PBEsol predicts that the Cs2PbSbH (010) surface in P21/m, No. 11 (7.0 Å thick) has an E_vac − E_CBM of 2.25 eV.